Simulation summary

Within optB88-vdW+U, BiCrCl6 [C2] is found to have a total magnetic moment per atom of 0.38 Bohr magnetons per atom.